Zr2V2W3 [R-3m] by DFT-r2SCAN => phonon resistivity ρph perpendicular to c at T = 300 K 43.74 μΩ·cm, c-axis resistivity due to electron-phonon scattering at 300 K 38.41 μΩ·cm, λe-ph 0.765, electronic mean free path at T = 300 K 2.627 nm